Calculated properties

* Sr2NiUO6 (R-3, No. 148): r2SCAN+U cell volume per atom 14 Å³/atom
* KLiBeF4 (P31c, No. 159): DFT-r2SCAN density 2.32 g/cm3, energy relative to competing phases -1 meV atom⁻¹, cohesive energy (E_coh) 4.72 eV per atom